First-principles data

At the r2SCAN+rVV10 level, a free-standing (001) film of 6 cation layers cut from polar orthorhombic (Pca21) Hf0.5Zr0.5O2 (polar axis c, Hf and Zr in alternate planes, with 2 × (O added as a peroxide) on each face per 26 Å² cell, faces named by its polarization as cut) (remark: not checked against measurements; the film left that phase as it relaxed, and what it became depends on the search) shows a change from the bulk in the spacing between cation layers 1 and 2 (counted from the polarization's positive face) of 3.5 %, a change from the bulk in the spacing between cation layers 2 and 3 (counted from the polarization's positive face) of 4.4 %, a change from the bulk in the spacing between cation layers 3 and 4 (counted from the polarization's positive face) of 4.2 %, a change from the bulk in the spacing between cation layers 4 and 5 (counted from the polarization's positive face) of 4.4 % and a change from the bulk in the spacing between cation layers 5 and 6 (counted from the polarization's positive face) of 3.9 %.
At the r2SCAN+rVV10 level, a free-standing (110) slab of monoclinic (P21/c) HfO2 with 8 cation layers (top and bottom surfaces each with 1 × (3 O exchanged for 2 N) per 38 Å² cell) (remark: not checked against measurements) shows a change from the bulk in the spacing between cation layers 1 and 2 (counted from the surface, mean of both faces) of -10.2 %, a change from the bulk in the spacing between cation layers 2 and 3 (counted from the surface, mean of both faces) of 1.4 %, a change from the bulk in the spacing between cation layers 3 and 4 (counted from the surface, mean of both faces) of -1.4 % and a change from the bulk in the spacing between cation layers 4 and 5 (counted from the surface, mean of both faces) of 1.4 %.
According to r2SCAN+rVV10, a free-standing ZrO2 slab (parent phase: polar orthorhombic Pca21, orientation: (010), cation layers: 5) (polar axis along c, clean surfaces) (remark: this method missed its lab check; it may have no barrier to the lower form; only metastable) has a change from the bulk in the spacing between cation layers 1 and 2 (counted from the face with the higher vacuum level) of 10.4 %, a change from the bulk in the spacing between cation layers 2 and 3 (counted from the face with the higher vacuum level) of -1.5 %, a change from the bulk in the spacing between cation layers 3 and 4 (counted from the face with the higher vacuum level) of 8.0 % and a change from the bulk in the spacing between cation layers 4 and 5 (counted from the face with the higher vacuum level) of -1.5 %.
According to r2SCAN+rVV10, an unsupported (100) thin film of I41/amd anatase TiO2 with a thickness of 8 metal-atom layers ((2×1) surface cell of 72 Å², 2 H2O adsorbed per side) (remark: not checked against measurements) has a change from the bulk in the spacing between cation layers 1 and 2 (counted from the surface, mean of both faces) of 0.0 %, a change from the bulk in the spacing between cation layers 2 and 3 (counted from the surface, mean of both faces) of 1.9 %, a change from the bulk in the spacing between cation layers 3 and 4 (counted from the surface, mean of both faces) of -0.9 % and a change from the bulk in the spacing between cation layers 4 and 5 (counted from the surface, mean of both faces) of 1.4 %.